bilayer of α-In2Se3 (fourfold side up) on α-In2Se3 (fourfold side down) in AbBcA AcBbA stacking, under a vertical pressure of 8 GPa, sites lettered from the bottom, anions in capitals / optB86b-vdW (remark: not checked against measurements; rough, as the gap is nearly or fully closed; a layer's own planes slip at some shifts, so it may keep its form only by symmetry; the stacking is a saddle in r2SCAN+rVV10 once the layers' own planes may shear; sensitive to the choice of valence shells) / energy (enthalpy) relative to AbBcA BaCcB stacking: 697.72 meV per unit cell / distance from the top atomic plane of the lower layer to the bottom atomic plane of the upper layer: 3.118 Å